HISS predicts that InSBr [Pmn21] has a theoretical min. direct gap of 3.186 eV.
AM05 gives monoclinic aluminum niobate [C2/m] ((001) biaxial strain, ε∥ = +2%, ε⊥ = 0) a theoretical min. direct gap of 3.753 eV.